Simulation summary

ZrTiVN3 (space group P-3m1), P-3m1 order with 33% unlike pairs | SevenNet-0 (machine-learned potential) | isotropic aggregate VS 3.552 km s⁻¹ | Debye characteristic temperature from elastic data 547.4 K
beryllium mercury lead selenide BeHgPbSe4 (space group Ama2) | MACE-MPA-0 (machine-learned potential) | isotropic aggregate VS 1.215 km s⁻¹ | Debye characteristic temperature from elastic data 133.7 K